## InGaZnO$_{4}$ (amorphous, low density, 5.53 g/cm³), In atom (bonded to 6 O; 3.68 Å from the defect) at an O vacancy holding two H (charge 0; as two H on metals; the missing O was bonded to 3 In and 1 Ga; nearest metals Ga at 1.9 Å, In at 2.3 Å, In at 2.4 Å, In at 2.8 Å and In at 3.6 Å)
HSE06 on r2SCAN geometries results
remark: such values missed their lab check, which had only other elements; a learned potential made the glass; includes a lasting rearrangement of the glass
quadrupole coupling C_Q of ¹¹⁵In: -214 MHz

## methylated a-SiO$_{2}$ (SiOCH model) with 2.8 Si-CH$_{3}$ and 1.4 OH per nm², reaction O-H* + RuCpEt(CO)2 → O-RuEt(CO)2* + CpH (RuCpEt(CO)2 = dicarbonyl(cyclopentadienyl)(ethyl)ruthenium) at a full inhibitor layer of bis(dimethylamino)dimethylsilane (bound by SiMe2(NMe2)2 + H* → SiC4H12N* + C2H7N; 0.7 per nm²), surface cell area 1.45 nm², p = 10 Pa
transition-state theory on r2SCAN+rVV10 results
remark: not checked against measurements; one patch of a glass that a learned potential made; the slab may have a lower form; with estimated vibrations
Arrhenius activation energy of the reaction from the adsorbed state (250 °C): 1.67 eV
log10 of the prefactor of the reaction from the adsorbed state in s⁻¹ (250 °C): 12.4
log10 of the rate constant of the reaction from the adsorbed state in s⁻¹ (250 °C): -3.7
log10 of the reverse rate constant in s⁻¹ (250 °C): 11.0
Arrhenius activation energy of desorption of the gaseous product (250 °C): 0.82 eV
log10 of the prefactor of desorption of the gaseous product in s⁻¹ (250 °C): 17.5

## a-Al$_{2}$O$_{3}$ (7.2 OH/nm²), reaction [C6H6N]* + Mo(C6H6)2 → [C6H6N]Mo(C6H6)* + C6H6 at a full inhibitor layer of aniline (bound by aniline + OH* → C6H6N* + H2O; 4.5 per nm²), 1.11 nm² surface unit cell
optB88-vdW//r2SCAN+rVV10 results
remark: not checked against measurements; a higher saddle may lie on the way; a structure isn't fully relaxed; from a constrained structure, not a true saddle; one patch of a glass that a learned potential made; the slab has a lower form
transition-state energy (relative to the separated reactants): 4.71 eV

## a-HfO$_{2}$ (6.7 OH/nm²), reaction Ru(EtCp)2 → Ru(EtCp)* + EtCp* (Ru(EtCp)2 = bis(ethylcyclopentadienyl)ruthenium), surface cell area 1.19 nm², p = 10 Pa
transition-state theory on ωB97M-V//r2SCAN+rVV10 results
remark: r2SCAN+rVV10 missed its lab check on sticking probabilities; crowded by its periodic images; one patch of a glass that a learned potential made; the product can fall back, so it assumes a further step that takes 1 s; the saddle may be that of another motion; with estimated vibrations
log10 of the net rate per site in s⁻¹, ignoring competing reactions (150 °C): -36.8
log10 of the net rate per site in s⁻¹, ignoring competing reactions (250 °C): -30.3
log10 of the net rate per site in s⁻¹, ignoring competing reactions (350 °C): -27.5
log10 of the net rate per site in s⁻¹, ignoring competing reactions (450 °C): -25.8

## Ir(PF$_{3}$)$_{2}$ on the mixed aluminum/iridium-terminated IrAl (110) surface
rev-vdW-DF2 results
remark: this method missed its lab check
formation energy (against Ir(s), HF(g), PH3(g) and H2(g)): -5.20 eV

## atomic O adsorbed on bare TiN(100), coverage 0.86 per nm²
rev-vdW-DF2 results
remark: a bond of the surface opens
shortest bond from adsorbate O to surface Ti: 1.65 Å

## reaction cyclo[C(CH(CH3)2)CHCHC(CH3)(O)CHCH]* → cymene* + O* on Ru(10-15), cymene: p-cymene
rev-vdW-DF2 results
C-O distance in the transition state (breaking bond): 1.76 Å
magnitude of the transition state's imaginary frequency (rigid slab): 289 cm-1
net Bader charge on the adsorbate in the transition state: -0.88 e
zero-point correction to the forward barrier: 0.00 eV

## alpha-gallium mononitride, migration of the zirconium interstitial, path: the lowest for long-range travel within one plane, charge +2
r²SCAN results
remark: a rival form or path lies close; a doubtful electronic state; not checked against measurements
lowest principal value of the saddle's elastic dipole less the ground state's orientation average (positive if it expands the crystal): -5.2 eV
middle principal value of the saddle's elastic dipole less the ground state's orientation average (positive if it expands the crystal): -0.5 eV
highest principal value of the saddle's elastic dipole less the ground state's orientation average (positive if it expands the crystal): 6.2 eV

## aqueous conversion of [ZrF(OH)3(H2O)2] (distorted octahedral, singlet) to [ZrF(OH)3(H2O)3] (pentagonal bipyramidal, singlet), water gained or lost referenced to the liquid
r2SCAN-D4/SMD//B3LYP-D4 with no outer waters results
remark: not checked against measurements
standard Gibbs energy change at 25 °C: 27.2 kJ/mol

## HfAg (P4/nmm), r2SCAN structure
r²SCAN results
product ρλ of resistivity and mean free path (constant mean free path, along a): 12.1 ×10⁻¹⁶ Ω m²
product ρλ of resistivity and mean free path (constant mean free path, along c): 18.9 ×10⁻¹⁶ Ω m²
product ρλ of resistivity and mean free path (constant mean free path, from the conductivity's mean over directions): 13.8 ×10⁻¹⁶ Ω m²

## the reaction WBr5* + Si* → WBr4* + SiBr* on W(110)
r2SCAN+rVV10//rev-vdW-DF2 results
remark: this method puts whole depositions too far uphill
reaction energy (each species adsorbed separately): -0.28 eV

## the aqueous cleavage of the Si-N bond of Si(NH2)3-N(SiH3)2 (a cluster model of silicon nitride) by HF with HCl, 3 further explicit waters, etchant at 1 mol/L, its parts already together, associative path
ωB97M-V/SMD//B3LYP-D4 results
remark: this method missed its lab check; the change with temperature is unreliable; probably overstates the barrier, as another protonated group would leave first; ωB97M-V's Si-N barriers are far below those from measured etch rates
Gibbs energy barrier at 80 °C (largest rise from the reactants or any minimum reached first): 83.1 kJ/mol
log10 of the Eyring rate per bond in s⁻¹ (80 °C, 1 mol/L of preassociated etchant): 0.6

## Si(100) (2×1) surface with two H per dimer, one on each dimer atom, reaction Si-H* + HfBr4 → Si-HfBr3* + HBr (ligand exchange on a hydrogen-ended surface), surface cell area 1.18 nm²
r2SCAN+rVV10 results
remark: not checked against measurements
activation barrier (from the adsorbed state): 1.73 eV
transition-state energy (relative to the separated reactants): 1.27 eV
reverse barrier (from the adsorbed products): 0.24 eV
overall barrier (largest rise from any state to a later one, desorption included): 1.87 eV

## amorphous Si$_{3}$N$_{4}$ film surface with NH$_{2}$ and NH site densities of 4.3 and 4.3 nm⁻², respectively, reaction Mo(CO)6 → MoC6O6(NH2)* (in which the surface's Si-N bond parts, with what it took from the surface in brackets) at a full inhibitor layer of butanoic acid (bound by nPrCOOH + NH2* → C4H7O2* + NH3; 4.3 per nm²), less one molecule per cell,, 1.16 nm² surface unit cell
r2SCAN+rVV10 results
remark: one patch of a glass that a learned potential made; the slab has a lower form
reacting O-Si distance at the transition state: 2.16 Å
reacting C-N distance at the transition state: 1.48 Å
reacting Si-N distance at the transition state: 1.96 Å

## 2-atom tantalum cluster on the (110) surface of molybdenum, most stable configuration found, no reaction with the surface
GGA-PBEsol results
remark: the same calculation in r2SCAN+rVV10 missed its lab check
binding energy per atom against isolated adatoms (positive if bound): 0.32 eV
energy to detach one atom as an isolated adatom: 0.64 eV
energy per atom relative to the bulk metal: 0.90 eV
binding energy per atom against free atoms (positive if bound): 8.03 eV